Calculated properties

compound, case, method, remark, result
gaseous Mn(NH2)(CO)2, name: amidodicarbonylmanganese, ωB97M-V//ωB97X-D3(BJ), not checked against measurements; a ground state's spin is unsure, adiabatic IE 6.40 eV
gaseous TaCl4(NiPr2), name: tetrachloro(diisopropylamido)tantalum, PBE0-D3(BJ)//ωB97X-D3(BJ), not checked against measurements; the ion is at best metastable, adiabatic IE 8.08 eV
gaseous Se(NEt2), name: (diethylamido)selenium, ωB97M-V//ωB97X-D3(BJ), not checked against measurements, adiabatic IE 7.52 eV
gaseous Co(CO)2(NO)(SMe2), name: dicarbonyl(dimethyl sulfide)(nitrosyl)cobalt, B2GP-PLYP-D3(BJ)//ωB97X-D3(BJ), not checked against measurements, adiabatic IE 6.83 eV; vertical first electron affinity -0.19 eV; adiabatic electron affinity (anion is a weakly bound complex of fragments) 0.61 eV; VDE of the anionic complex of weakly interacting fragments 2.03 eV